{"compound": "PbSi7", "space_group": "R3m, #160", "method": "GGA-PBEsol", "V/N [A^3/atom]": 22.0}
{"compound": "Heusler TiCo2Sn", "method": "GGA-PBE", "remark": "without LO-TO splitting", "highest Γ-point phonon frequency [cm^-1]": 218}
{"compound": "cristobalite-type BAsO4", "space_group": "I-4", "system": "+1.5% biaxial strain in the (110) plane, other dimensions held", "method": "GGA-PBEsol", "ε(0)": 5.8}
{"compound": "Cd4Hg4S7Se", "space_group": "Pm, #6", "system": "(001) plane strained biaxially by -0.5%", "method": "GGA-PBEsol", "lattice parameter along the a axis [Å]": 6.761, "lattice parameter b [Å]": 4.149, "c-axis length [Å]": 14.51, "crystal density [g/cm^3]": 6.344, "mean nearest-neighbor separation [Å]": 2.536, "shortest Hg–neighbor distance in the first coordination shell [Å]": 2.528}